compound	case	method	remark	result
germanium (Ge)	platinum at a substitutional site (PtGe)	DD-RSH-CAM	an unsure finite-size correction; unreliable, as a larger cell changes the relaxation energy greatly; this method missed its lab check on levels	average vibrational quantum for hole capture by a center of charge -1 22 meV
zinc-blende Ge0.5Si0.5	cadmium replacing germanium (CdGe)	r2SCAN with HSE06 band edges	a charge may not be stable; unreliable, as a larger cell changes the relaxation energy greatly	avg. phonon energy (e⁻ capture at q = 0) 36 meV